Computed values

loss of one H atom from adsorbed CHNC(CH3)NC to the Ru(10-15) surface, leaving CNC(CH3)NC* and H*; harmonic transition-state theory on rev-vdW-DF2 (remark: this method missed its lab check on barriers); 200 °C forward rate constant, log10(k/s⁻¹): 9.9; 300 °C forward rate constant, log10(k/s⁻¹): 10.7; 400 °C forward rate constant, log10(k/s⁻¹): 11.2; log10 of the reverse rate coefficient in s⁻¹ per surface site at 300 °C, for unit coverages of the reacting species: 4.9
loss of one H atom from adsorbed MoO(OH)Br2 to the Mo(321) surface, leaving MoO2Br2* and H*; harmonic transition-state theory on RPBE//rev-vdW-DF2; 200 °C forward rate constant, log10(k/s⁻¹): 7.5; 300 °C forward rate constant, log10(k/s⁻¹): 8.5; 400 °C forward rate constant, log10(k/s⁻¹): 9.1; log10 of the reverse rate coefficient in s⁻¹ per surface site at 300 °C, for unit coverages of the reacting species: -0.9